Calculations on V2AgO6 [P-1] with DFT (PBEsol) yield an average volume per atom of 13 Å3/atom.
Calculations on the (010) surface of NbV2C [Cmcm] (13.2 Å film) with DFT (PBEsol) yield a surface formation energy of 3.1 J/m^2.
Calculations on GaAl<sub>5</sub>Si<sub>6</sub>P<sub>6</sub> [Cm] with PET-OMat-S (machine-learned potential) yield a polycrystalline P-wave velocity of 7.781 km s⁻¹, a S-wave velocity of the polycrystalline material of 4.529 km s⁻¹ and a θ<sub>D</sub> from elastic constants of 544.0 K.
Calculations on Ga<sub>Hg</sub> (site 2 of 2) in Hg<sub>2</sub>SiS<sub>4</sub> [I-4] (1-in-10 replacement) with hybrid DFT (HSE06) (remark: doubtful: it includes the strain energy of another functional's geometry) yield a substitution energy of 0.2 eV.
Calculations on the (11-20) surface plane of Hf<sub>4</sub>C<sub>2</sub>SiGe [P-6m2] (t<sub>film</sub> = 6.5 Å) with r²SCAN+D3(BJ) (remark: doubtful: this method may have relaxed the cell to another structure than the given one) yield a work function of 3.4 eV.
Calculations on the (010) surface of MgPb2SSe2 [Imm2] (5.9 Å film) with DFT-LDA yield a calculated VBM–CBM gap of 1.1 eV.
With DFT (r2SCAN), we obtain for Rb<sub>2</sub>GeClBr<sub>3</sub> [Immm] a hole effective mass (harmonic mean over directions) of 0.169 m₀.
With SevenNet-l3i5 (machine-learned potential), we obtain for Pb<sub>Cu</sub> in Cu<sub>3</sub>AsS<sub>4</sub> [P-43m] (1-in-12 replacement) a substitution energy of 0.3 eV.
Calculations on MoW<sub>2</sub>Ta [Imm2] with DFT (PBEsol) yield a formation enthalpy of -0.1 eV/atom.
With TM, we obtain for Bi<sub>Pd</sub> (11-fold site) in Pd<sub>2</sub>Ge [P31m] (1-in-18 replacement) a density of electronic states g(E) within roughly 0.4 eV on either side of the Fermi level of 0.253 states/eV per atom.
Calculations on the (001) surface plane of TiZrSi [I4/mmm] (t<sub>film</sub> = 22.0 Å) with DFT (PBEsol) yield a work function of 3.3 eV.
Calculations on the (10-10) surface plane of Sn<sub>2</sub>AgPd [P-3m1] (t<sub>film</sub> = 10.8 Å) with DFT (r2SCAN) yield an average distance from each atom to its closest neighbor of 2.713 Å, a film thickness (nucleus to nucleus) of 9.383 Å and a separation of the closest pair of atoms of 2.657 Å.
With r²SCAN+rVV10, we obtain for v<sub>F</sub><sup>0</sup> (next to 1 In and 1 Ni) in NiInAg<sub>2</sub>F<sub>8</sub> [P2/m] (24-atom simulation cell) a mean outward NN displacement Δr around the defect of 0.052 Å and a greatest distance moved by any host atom of 0.742 Å.
With hybrid DFT (HSE06), we obtain for rhombohedral ordered Ba0.5Sr0.5SeO3 [R-3] a calculated width of the largest electronic gap close to E<sub>F</sub> of 5.720 eV and a calculated gap between the highest occupied and lowest unoccupied levels of 5.720 eV.
Calculations on W<sub>Nb</sub> (site 2 of 2) in Mo<sub>3</sub>Nb<sub>2</sub>HfN<sub>6</sub> [P312] (1-in-6 replacement) with LAK (remark: doubtful: it includes the strain energy of another functional's geometry) yield a substitution energy of 2.0 eV.
With OFR2, we obtain for As substituting for Pt in L12 PtNi3 [Pm-3m] (1 in 8) (remark: doubtful: it includes the strain energy of another functional's geometry) a substitution energy of -0.2 eV.